Simulation summary

Ti2CSn MAX phase by DFT (PBE) -> DOS near E_F (about ±0.4 eV) 0.490 states/eV per atom
MoTaS2Se2 (P-6m2) by r2SCAN+rVV10 (remark: doubtful) -> DOS near E_F (about ±0.4 eV) 0.381 states/eV per atom
InGa2N3 (Cmc21), (100) facet, thickness t = 14.9 Å by HSE06@PBE -> calculated smallest valence-to-conduction band gap at the same k-point 2.286 eV
Nb2OC (Imm2), neutral Nb vacancy (next to 4 C and 2 O), 36-atom cell, from the pure elements by MACE-MPA-0 (machine-learned potential) -> formation enthalpy 1.65 eV